Crystal	Symmetry	Method	Remark	Result
Ta3W3Cr2	Immm	PBEsol	without LO-TO splitting	highest Γ-point phonon frequency 308 cm⁻¹
orthorhombic barium gallium oxide Ba2Ga2O5	Imma, #74	r2SCAN	-	median ħω of optical transitions 9.017 eV